Calculated properties

gaseous FeCl2, name: iron dichloride by CCSD(T)//ωB97X-D3(BJ) (remark: not checked against measurements) => vertical ionization energy 10.26 eV, adiabatic ionization energy 10.10 eV, vertical electron affinity 1.95 eV, adiabatic electron affinity 1.96 eV, anion vertical detachment energy 2.02 eV
gaseous AsH3, name: arsine by CCSD(T)//ωB97X-D3(BJ) => vertical ionization energy 10.41 eV, adiabatic ionization energy 9.70 eV